First-principles data

Sc4ZrAg (P4/mmm)
functional: r²SCAN+SOC
density of states within about 0.2 eV of the Fermi level: 1.389 states/eV per atom

ZrTa₂C₃ (I4/mmm, tetragonal), [100] axis strained uniaxially by +2.4%
functional: r²SCAN+rVV10
density of states within about 0.2 eV of the Fermi level: 0.291 states/eV per atom